* initially bare Si0.5Ge0.5(100), with buckled dimers (p(2×2)), after adsorbing 6.5 HCl per nm², removal of one surface atom as SiCl4(g), cell area 1.23 nm²: r²SCAN+rVV10 (remark: not checked against measurements; a rebuilt layer, which a real surface needn't reach; an upper bound; one random arrangement of the alloy) removal energy (at the easiest site found, with any ligands taken from the surface) 2.53 eV
* initially bare W(110), after adsorbing 10.6 F per nm², removal of one surface atom as W(g), 0.85 nm² cell: RPBE//r²SCAN+rVV10 (remark: not checked against measurements; an upper bound) removal energy (at the easiest site found, with any ligands taken from the surface) 7.61 eV
* initially bare diamond(100), with symmetric dimers (2×1), after adsorbing 19.8 F per nm², removal of one surface atom as CF2(g), 1.01 nm² cell: r²SCAN+rVV10 (remark: not checked against measurements; a rebuilt layer, which a real surface needn't reach; an upper bound; r2SCAN+rVV10's magnetism here may be an artefact; this coverage is unstable against its neighbours, or a lower structure was missed) removal energy (at the easiest site found, with any ligands taken from the surface) 1.36 eV
* restructured a-SiO2 with F after adsorption of 2.8 HF molecules per nm², removal of one surface atom as H2O(g), cell area 1.45 nm²: RPBE//r²SCAN+rVV10 (remark: not checked against measurements; a rebuilt layer, which a real surface needn't reach; an upper bound; one patch of a glass that a learned potential made) removal energy (at the easiest site found, with any ligands taken from the surface) 0.19 eV
* initially bare CoSi2(111), ending in a Si-Co-Si trilayer, after adsorbing 24.6 H per nm², removal of one surface atom as SiH4(g), cell area 1.10 nm²: r²SCAN+rVV10 (remark: not checked against measurements; a rebuilt layer, which a real surface needn't reach; an upper bound) removal energy (at the easiest site found, with any ligands taken from the surface) 0.02 eV
* initially bare AlN(10-10), after adsorbing 3.2 HCl per nm², removal of one surface atom as AlCl3(g), 0.93 nm² cell: r²SCAN+rVV10 (remark: not checked against measurements; an upper bound) removal energy (at the easiest site found, with any ligands taken from the surface) 7.64 eV
* initially bare Pt(111), after adsorbing 11.2 Br per nm², removal of one surface atom as PtBr4(g), 0.80 nm² cell: rev-vdW-DF2//r²SCAN+rVV10 (remark: not checked against measurements; a rebuilt layer, which a real surface needn't reach; an upper bound; r2SCAN+rVV10's magnetism here may be an artefact) removal energy (at the easiest site found, with any ligands taken from the surface) 2.80 eV
* hydroxylated wurtzite ZnO(0001), with 5.6 bridging OH per nm², after replacing 1.8 OH per nm² by F, removal of one surface atom as ZnF2(g), 1.08 nm² cell: r²SCAN+rVV10 (remark: not checked against measurements; an upper bound; the polar slab has an unscreened field) removal energy (at the easiest site found, with any ligands taken from the surface) 4.69 eV
* rearranged form of bare C54-TiSi2(001), after adsorbing 11.5 Cl per nm², removal of one surface atom as SiCl4(g), 1.57 nm² cell: r²SCAN+rVV10 (remark: not checked against measurements; a rebuilt layer, which a real surface needn't reach; an upper bound) removal energy (at the easiest site found, with any ligands taken from the surface) 1.36 eV
* Al(110) + 13.3 F/nm² (adsorbed on the bare surface), removal of one surface atom as AlF(g), cell area 0.90 nm²: r²SCAN+rVV10 (remark: not checked against measurements; a rebuilt layer, which a real surface needn't reach; an upper bound) removal energy (at the easiest site found, with any ligands taken from the surface) 3.05 eV
* (2×1)-reconstructed Si(100) with one H on every dimer atom after H→Br exchange of 3.4 per nm², removal of one surface atom as SiBr4(g), cell area 1.18 nm²: rev-vdW-DF2//r²SCAN+rVV10 (remark: not checked against measurements; an upper bound) removal energy (at the easiest site found, with any ligands taken from the surface) 6.72 eV
* initially bare Ge(100), with buckled dimers (p(2×2)), after adsorbing 4.7 Cl per nm², removal of one surface atom as GeCl(g), 1.28 nm² cell: RPBE//r²SCAN+rVV10 (remark: not checked against measurements; an upper bound) removal energy (at the easiest site found, with any ligands taken from the surface) 3.39 eV
* Cu(111) + 18.2 Cl/nm² (adsorbed on the bare surface), removal of one surface atom as CuCl2(g), cell area 0.66 nm²: r²SCAN+rVV10 (remark: not checked against measurements; a rebuilt layer, which a real surface needn't reach; an upper bound; r2SCAN+rVV10's magnetism here may be an artefact) removal energy (at the easiest site found, with any ligands taken from the surface) 2.35 eV
* α-Al2O3 (0001), hydroxylated to 15.3 bridging OH per nm², with 4.4 HCl adsorbed per nm², removal of one surface atom as H2O(g), cell area 1.37 nm²: RPBE//r²SCAN+rVV10 (remark: not checked against measurements; an upper bound) removal energy (at the easiest site found, with any ligands taken from the surface) 0.85 eV
* Mo(110) + 4.8 F/nm² (adsorbed on the bare surface), removal of one surface atom as Mo(g), cell area 0.84 nm²: RPBE//r²SCAN+rVV10 (remark: not checked against measurements; an upper bound) removal energy (at the easiest site found, with any ligands taken from the surface) 5.53 eV
* initially clean β-Si3N4(10-10) with 4.5 N/nm² replaced by F (3 F per N), removal of one surface atom as SiF4(g), cell area 1.32 nm²: RPBE//r²SCAN+rVV10 (remark: not checked against measurements; a rebuilt layer, which a real surface needn't reach; an upper bound) removal energy (at the easiest site found, with any ligands taken from the surface) 4.49 eV